DFT results

MACE-MPA-0 (machine-learned potential) predicts that In3GaSb4 in P-43m has a Voigt–Reuss–Hill shear modulus of 19.07 GPa, a Young's modulus E in the Hill approximation of 49.83 GPa, an elastic tensor component C11 of 57.87 GPa, an elastic tensor component C12 of 35.54 GPa, an elastic tensor component C44 of 27.29 GPa and a Hill-averaged Poisson ratio of 0.307.

LDA predicts that rhombohedral PbHgTe₂ in R3̄m has a lowest zone-centre optic mode frequency (negative when imaginary) of 67.40 cm^-1.

PET-OMat-S (machine-learned potential) predicts that sphalerite (zinc(II) sulfide) ((001) biaxial strain, ε = -3.6%) has a lowest zone-centre optic mode frequency (negative when imaginary) of 271.4 cm^-1.

PBE predicts that monoclinic ordered In₂.₅Al₀.₅N₂P in Cm (uniaxial strain ∥ [100]: +1.2%) has a longest Al–neighbour distance in the first coordination sphere of 2.041 angstrom and a mean lateral strain ε_lat of -0.351 %.

PBEsol predicts that a two-dimensional structure of ordered Bi₂S₁.₅Te₁.₅ (in-plane strain: +0.8%, biaxial) has an average nearest-neighbour interatomic distance of 2.847 angstrom, a height difference Δz between the highest and lowest atoms of 7.719 angstrom, a shortest S–neighbor distance in the first coordination shell of 2.699 angstrom and a longest S–neighbour distance in the first coordination sphere of 3.184 angstrom.

PBE predicts that Sr2RuSnO6 in P4/mmm (remark: doubtful) has a magnetization M of 0.15 μB/atom.

PBE+D3(BJ) predicts that TaNbW2S4Se4 in P-6m2 (+0.8% biaxial strain in the (0001) plane) has a lowest zone-centre optic mode frequency (negative when imaginary) of 14.91 cm^-1.

rigid-ion Morse (force field) predicts that monoclinic TiSi₂O₆ in C2 ((100) biaxial strain, ε = +1%) has a volume per atom of 14.6 Å^3/atom.